Calculated properties

Crystal & Space group & System & Functional & Remark & Result \\
\hline
MoTiW2Te8 & P1 & - & rVV10 & - & near-Fermi-level density of states (DOS, window half-width ≈ 0.4 eV) 0.503 states/eV per atom \\
TiTaWRu & P4mm & Hf substituting for Ti, 1 in 8 & HSE06 & - & near-Fermi-level density of states (DOS, window half-width ≈ 0.4 eV) 0.448 states/eV per atom \\
HfZr3NbN5 & R3m & neutral Zr vacancy (site 1 of 3), 30-atom cell & HSE06 & - & near-Fermi-level density of states (DOS, window half-width ≈ 0.4 eV) 0.269 states/eV per atom \\
AlMn$_6$V$_5$ & Immm & neutral vacancy on the manganese sublattice (next to 2 Al, 6 Mn and 6 V), 24-atom cell & r2SCAN & doubtful & near-Fermi-level density of states (DOS, window half-width ≈ 0.4 eV) 0.550 states/eV per atom; spin polarization near E$_F$ -4.83 %; net spin magnetic moment per cell 7.071 μ_B; largest on-site spin moment 2.997 μ_B \\
In$_3$MgSr & I$\bar{4}$m2 & - & HSE12s & - & near-Fermi-level density of states (DOS, window half-width ≈ 0.4 eV) 0.232 states/eV per atom \\
Zr$_7$C$_2$N$_5$ & C2/m & neutral nitrogen antisite on the carbon site, 42-atom cell & r2SCAN+rVV10+SOC & - & near-Fermi-level density of states (DOS, window half-width ≈ 0.4 eV) 0.281 states/eV per atom \\
Ti$_7$ZrC$_4$ & Pm & neutral vacancy on the carbon sublattice (site 3 of 3), 36-atom cell & LDA & - & near-Fermi-level density of states (DOS, window half-width ≈ 0.4 eV) 0.749 states/eV per atom \\
NiRh$_2$YB & P2/m & silver-on-nickel substitution, 1 in 6 & HISS & - & near-Fermi-level density of states (DOS, window half-width ≈ 0.4 eV) 0.209 states/eV per atom \\